DFT results

B on the Si site adjacent to P on the Si site (BSi–PSi) in sinoite (Si₂N₂O) (charge +1, spin 1/2, about C1 symmetry, nucleus: B with 1 O at 1.43 Å and 3 N at 1.54 to 1.66 Å, part of the defect, 1.66 Å from the atom with the most spin) was studied in PBEsol on HSE06 geometries (remark: not fully relaxed), where its ¹¹B isotropic HFCC equals -11.4 MHz, its dipolar hyperfine coupling T of ¹¹B (A∥ = a_iso + 2T) equals 1.22 MHz, its ¹¹B quadrupolar coupling constant C_Q equals -0.81 MHz and its local spin population from Voronoi analysis equals -0.008 electrons.
Within PBEsol on HSE06 geometries, Mg on B's site next to interstitial H in BN (F-43m) (charge -1, spin 1/2, about C3v symmetry, nucleus: B with 4 N at 1.51 to 1.61 Å and 1 H at 1.61 Å, 1.61 Å from the atom with the most spin, mean of 3 alike) (remark: this charge is never the stable one) is found to have a ¹¹B isotropic HFCC of 6.42 MHz, a dipolar hyperfine coupling T of ¹¹B (A∥ = a_iso + 2T) of 2.20 MHz, a ¹¹B quadrupolar coupling constant C_Q of -0.62 MHz and a local spin population from Voronoi analysis of 0.007 electrons.
Within HSE06, B on the Si site adjacent to Si on the Hf site (BSi–SiHf) in zircon-type HfSiO₄ (charge -2, spin 1/2, about Cs symmetry, nucleus: B with 4 O at 1.46 to 1.54 Å, part of the defect, 2.41 Å from the atom with the most spin) (remark: in a test radical the isotropic part was over 25% off the all-electron value) is found to have a ¹¹B isotropic HFCC of -0.52 MHz and a dipolar hyperfine coupling T of ¹¹B (A∥ = a_iso + 2T) of 0.61 MHz.
Within HSE06, B on the C site adjacent to B on the C site (BC–BC) in 3C-SiC (3C polytype, charge +1, spin 1/2, about Cs symmetry, nucleus: B with 4 Si at 1.94 to 2.14 Å, part of the defect and with the most spin, mean of 2 alike) (remark: probably depends on the cell's size; in a test radical the isotropic part was over 25% off the all-electron value) is found to have a ¹¹B isotropic HFCC of 7.70 MHz and a dipolar hyperfine coupling T of ¹¹B (A∥ = a_iso + 2T) of 9.84 MHz.
B on the Mg site adjacent to B on the Mg site (BMg–BMg) in MgO (charge -1, spin 1/2, about C2v symmetry, nucleus: B with 2 O at 1.44 to 1.50 Å, 1 B at 1.55 Å and 1 Mg at 2.39 Å, part of the defect and with the most spin, mean of 2 alike) was studied in HSE06 (remark: in a test radical the isotropic part was over 25% off the all-electron value), where its ¹¹B isotropic HFCC equals 0.37 MHz and its dipolar hyperfine coupling T of ¹¹B (A∥ = a_iso + 2T) equals 26.9 MHz.
Within DD-PBE0 on HSE06 geometries, B on the Al site adjacent to Mg on the Al site (BAl–MgAl) in AlN (charge +1, spin 1, about Cs symmetry, nucleus: B with 3 N at 1.48 to 1.53 Å, part of the defect, 2.76 Å from the atom with the most spin) is found to have a ¹¹B isotropic HFCC of 0.14 MHz, a dipolar hyperfine coupling T of ¹¹B (A∥ = a_iso + 2T) of 0.28 MHz, a ¹¹B quadrupolar coupling constant C_Q of 3.63 MHz and a local spin population from Voronoi analysis of 0.001 electrons.
B on C's site next to Ge on C's site in C (Fd-3m) (charge 0, spin 1/2, about C3v symmetry, nucleus: B with 3 C at 1.54 Å and 1 Ge at 1.86 Å, part of the defect and with the most spin) was studied in HSE06 (remark: in a test radical the isotropic part was over 25% off the all-electron value), where its ¹¹B isotropic HFCC equals 31.7 MHz and its dipolar hyperfine coupling T of ¹¹B (A∥ = a_iso + 2T) equals 26.1 MHz.